Q: What does HSE06 (partly with r2SCAN force constants) + T-matrix give for a Rh substitutional on Mg in B1 magnesium oxide (q = +1) (remark: not checked against measurements; the defect's scattering is probably a little low; a charged defect's resonance can depend on the cell's size)?
A: The lowest resonant phonon-scattering frequency (sharp or broad, from the scattering phase shifts) is 14 THz.

Q: What does rev-vdW-DF2//r2SCAN+rVV10 give for the etch step (*N)2SiF2 + HF(g) → (*N)SiF3 + *NH (HF breaking the Si-N back bond, with a neighbouring group of the surface as the proton's relay; once the site has reacted with 1 HF) on β-Si3N4(10-10) slab capped with 4.5 NH2/nm² and 4.5 NH/nm² (cell area 1.32 nm²) (remark: r2SCAN+rVV10 missed its lab check on barriers)?
A: The activation barrier (from the adsorbed state) is 1.56 eV, the transition-state energy (relative to the separated reactants) is 0.67 eV and the reverse barrier is 1.61 eV.

Q: What does ωB97M-V//ωB97X-D3(BJ) give for the gas-phase dissociation Sc(OH)(OiPr)2⁻ → Sc(OH)(OiPr) + OiPr⁻ (remark: not checked against measurements)?
A: The dissociation energy at 0 K is 3.43 eV.

Q: What does DD-r2SCAN give for the Sn–vacancy complex (Sn_Ga–v_O) in beta-gallium oxide (Ga site of CN 6 (mean Ga–O 2.00 Å) plus O site of CN 4 (mean O–Ga 2.01 Å), net spin 1 μB at charge +2, 0 μB at charge +1, metastable at charges +2 and +1) (remark: one charge is never the lowest (negative U); the pair isn't bound at some charges; such barriers missed their lab check, and real ones can be far lower)?
A: The Marcus capture barrier (electron capture at charge +2) is 0.17 eV.

Task: estimate the LAK on r2SCAN geometries result for an O atom (bonded to 1 In, 1 Ga and 1 Zn; 3.98 Å from the defect) at an O vacancy with one H 2.9 Å away (charge -1; as H on metal; the missing O was bonded to 1 Ga and 2 Zn; the metals nearest to the vacant site are Ga at 1.5 Å, Zn at 1.7 Å, Zn at 1.8 Å, Zn at 2.7 Å and Ga at 3.3 Å) in amorphous indium gallium zinc oxide with an atomic ratio of In:Ga:Zn = 1:3:6 (remark: such values missed their lab check; a learned potential made the glass; metals trap two of the electrons, and in HSE06 such forms are almost never as stable as charge +1).
Answer: quadrupole coupling C_Q of ¹⁷O 5.08 MHz

Task: estimate the rev-vdW-DF2 result for the decomposition of *HCOOH to *HCO and *OH on CH3-modified Ru(0001) (CH3 coverage 5.9 nm⁻²) (supercell area of 1.02 nm²) (remark: this method missed its lab check on clean surfaces' barriers; any barrier to entering the layer is left out).
Answer: energy of the transition state relative to the gas-phase reactant -0.42 eV

Q: What does r2SCAN+rVV10 give for the reaction Si-N + CH3OH → Si-OCH3 + H-N of one molecule with one Si-N bond in amorphous SiBCN with 8 at.% H (Si28B24N54C8H10 model) (at one 1.84 Å bond selected for low transition-state and product energies, attacked Si coordinated by 4 N, leaving N by 3 Si, Si–N–Si angles of 108° and 129° to the breaking bond) (remark: this method missed its lab check on reaction energies; the glass is a bond-switching model; this glass's gap and easiest reactions may be those of defects)?
A: The reaction energy (from the free gas and the empty glass, negative if favourable) is -2.26 eV.

Task: estimate the r2SCAN result for an extra Zr atom in amorphous W4N (relaxed from the largest voids, mean over sites) (remark: a learned potential made the glass).
Answer: Bader charge of Zr (at the easiest hop's saddle) 1.42 e, Bader volume of Zr (at the easiest hop's saddle) 13.1 Å³, magnetic moment of Zr (at the easiest hop's saddle) 0 μB and distance from Zr to its nearest atom (at the easiest hop's saddle) 2.17 Å